AM05 gives In3GaAl2Sb6 (space group Cm) (remark: doubtful: it includes the strain energy of another functional's geometry) an energy of mixing from Ga2AlSb3 and In2AlSb3 in the Cm structure of -0.023 meV/atom. PET-OMat-S (machine-learned potential) predicts that tetragonal Pb3HgS4 (space group P4/mmm) (remark: without LO-TO splitting) has a highest zone-center phonon frequency of 244 cm⁻¹. HSE predicts that orthorhombic LiGaSSe (space group I212121) (remark: without LO-TO splitting) has a highest zone-center phonon frequency of 355 cm⁻¹. r²SCAN gives chalcopyrite ZnGeP2 ((001) in-plane biaxial strain of +3.6%) a calculated smallest direct gap of 1.242 eV. Measurements on unstrained ZnGeP2 (I-42d) find a smallest direct gap of 2.34 eV (300 K, reflectance spectra). LDA predicts that rhombohedral AgAlSe2 (space group R-3m) (remark: without LO-TO splitting) has a highest zone-center phonon frequency of 345 cm⁻¹. PET-OMat-S (machine-learned potential) gives tetragonal CaPtSiGe2 (space group I4mm) ((110) in-plane biaxial strain of +1.2%) (remark: without LO-TO splitting) a highest zone-center phonon frequency of 346 cm⁻¹. r²SCAN gives thortveitite (Sc2Si2O7) (space group C2/m) ((001) in-plane biaxial strain of -2.4%) (remark: without LO-TO splitting) a highest zone-center phonon frequency of 1196 cm⁻¹. MACE-MPA-0 (machine-learned potential) predicts that trigonal BaCd2O3 (space group P-3m1) has a volume of 16.0 Å³ per atom. r²SCAN gives BaTe (space group Pm-3m) a lattice constant a of 4.242 Å, a density of 5.763 g/cm³, a mean distance to the nearest neighbour of 3.674 Å, a shortest distance from Te to its first shell of neighbours of 3.674 Å and a longest distance from Te to its first shell of neighbours of 3.674 Å. Measurements on BaTe (Fm-3m) find a density of 5.13 g/cm³ (298 K). LDA predicts that hexagonal YNiGa (space group P63/mmc) (remark: doubtful: it includes the strain energy of another functional's geometry) has a formation energy of -0.64 eV per atom. GGA-PBEsol predicts that tetragonal AgCuZnPbSe4 (space group I-4) has a density of states within about 0.2 eV of the Fermi level of 0.309 states/eV per atom. GGA-PBEsol predicts that cubic Ca6ZrSe8 (space group Fm-3m) has a formation energy of -1.90 eV per atom. r²SCAN predicts that trigonal Sc3N2 (space group P-3m1) ((0001) in-plane biaxial strain of +1.5%) has a strain normal to the (0001) plane of -0.545 %. GGA-PBEsol predicts that rhombohedral BiCuSeTe (space group R-3m) has a density of 7.545 g/cm³, a mean distance to the nearest neighbour of 2.704 Å, a lattice constant a of 4.195 Å, a lattice constant c of 41.51 Å and a mean distance from the Bi site to its 10 nearest neighbours of 3.440 Å. rSCAN predicts that cubic W3Ga (space group Pm-3n) has a density of states within about 0.2 eV of the Fermi level of 0.360 states/eV per atom. r²SCAN predicts that rhombohedral Cd4BeTe5 (space group R3m) has a hole mass (harmonic mean over directions) of 0.254 m_e. r²SCAN predicts that CdSiN2 (space group R-3m) has a formation energy of 0.35 eV per atom. r2SCAN+rVV10+SOC predicts that ZnSc2In (space group Cmcm) (remark: doubtful: the cells may differ in a second way, such as a distortion that only some of them made, so their differences needn't come from the stated change) has a density of states within about 0.2 eV of the Fermi level of 0.699 states/eV per atom. PET-OMAD-S (machine-learned potential) gives tetragonal Ga4P2AsSb (space group P-42m) a bulk modulus of 66 GPa. GGA-PBEsol predicts that ScSi2NbO8 (space group I-4m2) has a bulk modulus of 225 GPa. r²SCAN predicts that monoclinic Sn2Bi2TeS4 (space group Cm) has a density of 5.724 g/cm³, a mean distance to the nearest neighbour of 2.701 Å, a lattice constant a of 13.63 Å, a lattice constant b of 5.683 Å, a lattice constant c of 9.612 Å and a β of the conventional cell of 134.7 °. r²SCAN predicts that Pb2CGe (space group P3m1) has a calculated band gap of 0.00 eV. optB88-vdW gives Sn2HfS2Se4 (space group P3m1) a volume of 25.6 Å³ per atom. GGA-PBEsol predicts that AlB3P4 (space group Cm) (+1.6% biaxial strain in the (010) plane, other dimensions held) has a calculated band gap of 0.23 eV. HISS gives orthorhombic Ti4Mo3Cu (space group Pmmm) a calculated band gap of 0.00 eV. GGA-PBEsol gives tetragonal RhPb2 (space group I4/mcm) (same cell size and shape as RhSn2) a lowest optical phonon at the zone centre (negative if imaginary) of 82.20 cm⁻¹. BLYP predicts that orthorhombic Ta3OsRu2Fe3Zn3 (space group Imm2) has a calculated band gap of 0.00 eV. r²SCAN predicts that trigonal O (space group P3221) has a calculated smallest direct gap of 4.748 eV. r²SCAN predicts that orthorhombic Ba2CuNiGe6 (space group Amm2) (at 2 GPa) has a volume of 20.2 Å³ per atom. GGA-PBEsol gives FeRh3AlGa (space group I4/mmm) a net magnetic moment of 0.68 μB per atom. WC predicts that rocksaline MgMoN2 ((10-10) in-plane biaxial strain of +3%) has a calculated band gap of 0.74 eV. PET-OMAD-S (machine-learned potential) predicts that TaTi3Ge2 (space group I4mm) has a volume of 15.8 Å³ per atom.